Simulation summary

Formula; Space group; Case; Theory; Total spin moment per cell [μ_B]; Largest local spin magnetic moment μ_spin [μ_B]
monazite europium phosphate; -; neutral O vacancy (V_O) (site 2 of 4), 24-atom cell; HSE12s; 26; 6.585
MgV3O4F4; Pm; neutral O vacancy (site 3 of 4), 24-atom cell; MS-B86bl; 12; 2.101
LiSr4B3N6; Im-3m; neutral B vacancy, 28-atom cell; r2SCAN+D3(BJ)-ATM; 1; 0.237
sodium triniobate; Pmmn, No. 59; Hf incorporated on the Nb sublattice (Hf_Nb) (4-fold site), 1 in 12; r2SCAN; 1; 0.395